intermediate 2 of the Si(NH2)3-N(CH3)SiH3 + HF2⁻ reaction in water (Si–N scission, cluster model of SiCN), 3 further explicit waters, etchant at 1 mol/L, associative path; at this point: adduct
functional: B3LYP-D4/C-PCM
Si-N distance (bond to the leaving group): 2.031 Å
Si-F distance (new bond): 1.712 Å
angle between the new bond and the bond to the leaving group: 177 degrees

planar-constrained hexagonal h-Ga0.75Sc0.25N with 8.33% of the cations replaced by Y, no applied stress, one SQS realization with cell contents Ga32Sc12Y4N48
functional: r2SCAN+rVV10
remark: not checked against measurements
lattice constant a: 3.474 Å
lattice constant c: 4.606 Å

a-In–Ga–Zn–O with cation ratio In:Ga:Zn = 5:1:3, O atom (bonded to 4 In; 3.46 Å from the defect) at interstitial H (charge -1; as a hydroxyl; nearest metals Zn at 2.4 Å, Zn at 2.4 Å, In at 2.7 Å, In at 2.7 Å and Ga at 2.7 Å)
functional: HSE06 on r2SCAN geometries
remark: such values missed their lab check; a learned potential made the glass; it may ionize in a larger cell; metals trap two of the electrons, and in HSE06 such forms are almost never as stable as charge +1
quadrupole coupling C_Q of ¹⁷O: 3.07 MHz

amorphous HfO2 with 6.7 OH per nm², reaction O-H* + Hf(NEtMe)4 → O-Hf(NEtMe)3* + HNEtMe (Hf(NEtMe)4 = tetrakis(ethylmethylamido)hafnium) at a full inhibitor layer of trimethoxy(propyl)silane (bound by Si(nPr)(OMe)3 + H* → SiC5H13O2* + CH4O; 2.5 per nm²), less one molecule per cell,, 1.19 nm² cell, gas at 10 Pa
functional: transition-state theory on optB88-vdW//r2SCAN+rVV10
remark: not checked against measurements; one patch of a glass that a learned potential made; with estimated vibrations
log10 of the reverse rate constant in s⁻¹ (250 °C): 2.5
log10 of the reaction probability per collision (250 °C): -10.5

rhombohedral In3Te4 (space group R-3m), r²SCAN geometry
functional: r2SCAN + spin-orbit coupling + Boltzmann transport with a constant mean free path
remark: not checked against measurements; without dispersion, so weakly bound layers or chains may lie too far apart
transverse orbital magnetoresistance Δρ/ρ (averaged over three axes, with field times mean free path at 100 T nm): 0.92 %
transverse orbital magnetoresistance Δρ/ρ (averaged over three axes, with field times mean free path at 1000 T nm): 60 %
longitudinal orbital magnetoresistance Δρ/ρ (averaged over three axes, with field times mean free path at 100 T nm): 0.13 %
longitudinal orbital magnetoresistance Δρ/ρ (averaged over three axes, with field times mean free path at 1000 T nm): 5.3 %

initially bare W(110), then modified (added O: 1.2 per nm²), recoil ejection of O from the surface, kick along the outward normal to the O atom, which has 3 O-W bonds to the surface and is outermost, 0.85 nm² cell at 0 K, one trajectory after a recoil of 7.635 eV
functional: r2SCAN molecular dynamics
kinetic energy of the O along the normal (at 5.82 fs): 6.00 eV
kinetic energy of the O along the normal (at 12.95 fs): 3.25 eV
kinetic energy of the O along the normal (at 23.22 fs): 1.52 eV
kinetic energy of the O along the normal (at 34.91 fs): 0.91 eV
kinetic energy of the O along the normal (at 52.47 fs): 0.56 eV

gaseous BH, name: boron monohydride
functional: CCSD(T)//ωB97X-D3(BJ)
remark: not checked against measurements
vertical electron affinity: 0.08 eV

gas-phase dissociative electron attachment e⁻ + MoEtCl → MoCl + C2H5⁻
functional: ωB97M-V//ωB97X-D3(BJ)
remark: not checked against measurements
thermochemical threshold energy at 0 K: 2.71 eV

gaseous Ta(SH)3, name: tris(sulfanyl)tantalum
functional: CCSD(T)//ωB97X-D3(BJ)
remark: not checked against measurements; a ground state's spin is unsure; the neutral has a lower form
vertical ionization energy: 7.82 eV
adiabatic ionization energy: 7.11 eV
vertical electron affinity: 1.08 eV
adiabatic electron affinity (the anion is rearranged): 3.39 eV

dissociation step *SiH2OH → *SiH2 + *OH on the (321) facet of Mo
functional: optB88-vdW//rev-vdW-DF2
remark: not checked against measurements
reaction energy (each species adsorbed separately): -0.66 eV

gaseous HfCl(OMe), name: chloro(methoxo)hafnium
functional: B2GP-PLYP-D3(BJ)//ωB97X-D3(BJ)
remark: not checked against measurements; the spin-orbit correction may lower a closed shell slightly too much
vertical ionization energy: 7.34 eV
adiabatic ionization energy: 6.82 eV
vertical electron affinity: 0.56 eV
adiabatic electron affinity: 0.69 eV

Pca2₁ Hf0.5Zr0.5O2 with 6.25% V on cation sites and 3.12% N on anion sites, cell and ions relaxed to zero stress, single Hf15Zr15V2O62N2 SQS cell, single-domain state, 1 along the long axis, 3 along P measured from the fluorite phase
functional: DFT-r2SCAN
remark: not checked against measurements
elastic constant C44: 84 GPa
elastic constant C55: 70 GPa
elastic constant C66: 113 GPa

alpha-quartz silica, K in an interstitial position
functional: DFT-HSE06
distance from the K atom to its nearest neighbour, O (charge +1): 2.44 Å

clean Cu(111) surface, reaction Ru(EtCp)2 → Ru(EtCp)* + EtCp* (Ru(EtCp)2 = bis(ethylcyclopentadienyl)ruthenium) at a full inhibitor layer of pyrrole (bound by pyrrole → C4H4N* + ½ H2; 4.0 per nm²), at a gas pressure of 10 Pa, in a 1.48 nm² simulation cell
functional: transition-state theory on optB88-vdW//r2SCAN+rVV10
remark: not checked against measurements; from a constrained structure, not a true saddle; the final products' energy is unknown; the inhibitors move aside, over an unknown barrier; with estimated vibrations
log10 of the net rate per site in s⁻¹, ignoring competing reactions (150 °C): -29.4
log10 of the net rate per site in s⁻¹, ignoring competing reactions (250 °C): -23.8
log10 of the net rate per site in s⁻¹, ignoring competing reactions (350 °C): -20.0

amorphous Ta2O5 with 4.7 OH/nm², reaction O-HfCl3* + H2O → O-HfCl2(OH)* + HCl (co-reactant's ligand exchange; following O-H* + HfCl4 → O-HfCl3* + HCl; the grafted Hf is bonded to two O and one OH of the surface), cell cross-section 1.27 nm² parallel to the surface
functional: RPBE//r2SCAN+rVV10
remark: not checked against measurements; one patch of a glass that a learned potential made
adsorption energy before reaction (negative if bound): -0.38 eV
reaction energy (from the separated reactants to the separated products, at the best site found): -0.08 eV

zinc-blende GeSi, substitutional Er impurity at the Si site, ordered supercell, defect charge +1, Er displaced from the lattice site after relaxation, defect density 1e20 cm^-3, excluding scattering by free carriers
functional: HSE06 (partly with r2SCAN force constants) + T-matrix and Boltzmann transport
remark: the same calculation in r2SCAN missed its lab check on dopants that give free carriers; rough, as its electronic state depends on the k-points; the real, disordered material conducts heat much less well
mean phonon-defect scattering rate from the force-constant change alone (0.5 THz): 0.077 ns⁻¹
mean phonon-defect scattering rate from the force-constant change alone (1 THz): 1.4 ns⁻¹
mean phonon-defect scattering rate from the force-constant change alone (1.5 THz): 62 ns⁻¹
mean phonon-defect scattering rate from the force-constant change alone (2 THz): 110 ns⁻¹
mean phonon-defect scattering rate from the force-constant change alone (3 THz): 150 ns⁻¹
mean phonon-defect scattering rate from the force-constant change alone (4 THz): 110 ns⁻¹